{"formula": "La2GeI2", "sg": "P-3m1", "xc": "HSE06+D3", "calculated least direct gap [eV]": 0.64, "calculated band gap with spin-orbit coupling [eV]": 0.44, "density [g/cm³]": 5.62, "energy above competing phases [meV/atom]": 0}
{"formula": "Zr3Ru3SiAs2", "sg": "P-62m", "xc": "r2SCAN meta-GGA", "density [g/cm³]": 8.61, "energy above competing phases [meV/atom]": -56, "cohesive energy [eV/atom]": 6.18, "states at Fermi level [per eV per atom]": 0.57}
{"formula": "Zr2PCl2", "sg": "P-3m1", "xc": "r²SCAN+rVV10", "net moment [μB per atom]": 0.00}
{"formula": "Li₂SbTe₅", "sg": "P4/mmm", "xc": "DFT (PBEsol)", "density [g/cm³]": 5.82, "states at Fermi level [per eV per atom]": 0.33}
{"formula": "AsIO₄", "sg": "C2/c", "xc": "r²SCAN+D4", "energy of formation [eV per atom]": -0.78}
{"formula": "Cu₂PtBr₆", "sg": "P3̄1m", "xc": "r²SCAN+rVV10", "hole mass in the heaviest direction [mₑ]": 1.49, "holes' distance to the next band at their edge [eV]": 0.32, "electrons' least distance to the next band, among the states near their edge [eV]": 0.00, "holes' least distance to the next band, among the states near their edge [eV]": 0.19, "greatest mass of either carrier in any direction [mₑ]": 1.49, "greater of the two carriers' density-of-states masses [mₑ]": 2.00}
{"formula": "Ca3Cu2Be2As4", "sg": "P-3m1", "case": "temperature: 300", "xc": "Boltzmann equation in PET-MAD, on a structure that the potential relaxed and DFT didn't", "share of the lattice thermal conductivity that is tunnelling between modes at 300 K by the Boltzmann equation in a learned potential [%]": 3, "share of the heat-carrying phonons' scattering that is by four-phonon collisions at 300 K by the Boltzmann equation in a learned potential [%]": 8, "free path beyond which half of the heat is carried at 300 K by the Boltzmann equation in a learned potential [nm]": 21.3}
{"formula": "CsInBr₂F₂", "sg": "P4/mmm", "case": "temperature: 300", "xc": "Boltzmann equation in PET-MAD, on a structure that the potential relaxed and DFT didn't", "share of the lattice thermal conductivity that is tunnelling between modes at 300 K by the Boltzmann equation in a learned potential [%]": 8, "share of the heat-carrying phonons' scattering that is by four-phonon collisions at 300 K by the Boltzmann equation in a learned potential [%]": 14, "free path beyond which half of the heat is carried at 300 K by the Boltzmann equation in a learned potential [nm]": 5.8}
{"formula": "Cs₃PdH", "sg": "Pm3̄m", "xc": "r2SCAN meta-GGA", "net moment [μB per atom]": 0.00}
{"formula": "TiTcH₃", "sg": "P4/nmm", "xc": "r2SCAN meta-GGA", "energy of formation [eV per atom]": -0.30}
{"formula": "YbRhIn₄", "sg": "Pmma", "xc": "r2SCAN meta-GGA", "volume [Å³ per atom]": 22.6}
{"formula": "CaMg₃Pd₂", "sg": "P6/mmm", "xc": "DFT (PBEsol)", "net moment [μB per atom]": 0.00}